When ZrO2 (baddeleyite, P21/c) is measured, the formation enthalpy is -1100.6 kJ/mol. rSCAN gives anatase-type ZrO2 (remark: doubtful: it includes the strain energy of another functional's geometry) a formation energy from the elements of -3.77 eV/atom.

As measured, TiO2 (P42/mnm) has a bulk modulus of 210.6 GPa (rutile, 298 K, Reuss value from single-crystal elastic constants). GFN1-xTB (tight binding) gives rutile TiO2 in No. 136 an incompressibility of 145 GPa.